Calculated properties

Task: estimate the DFT (r2SCAN) result for an O atom (bonded to 1 In, 2 Ga and 1 Zn; 2.94 Å from the defect) at interstitial H (charge +1; as a hydroxyl; nearest metals Zn at 2.4 Å, Zn at 2.5 Å, In at 2.5 Å, Ga at 2.7 Å and In at 2.7 Å) in amorphous In-Ga-Zn oxide (In:Ga:Zn = 2:1:3) (remark: such values missed their lab check; a learned potential made the glass; includes a lasting rearrangement of the glass).
Answer: nuclear quadrupole coupling constant C_Q of ¹⁷O 2.26 MHz and EFG asymmetry parameter η 0.63

Task: estimate the HSE06 on r²SCAN geometries result for an O atom (bonded to 3 Ga and 1 Zn; 3.53 Å from the defect) at an O vacancy (charge +2; the missing O was bonded to 2 Ga and 2 Zn; nearest metals Ga at 2.2 Å, Ga at 2.4 Å, Zn at 2.5 Å, Zn at 2.8 Å and Ga at 3.4 Å) in amorphous gallium zinc oxide with an atomic Ga:Zn ratio of 5:1 (remark: such values missed their lab check; a learned potential made the glass).
Answer: nuclear quadrupole coupling constant C_Q of ¹⁷O 2.42 MHz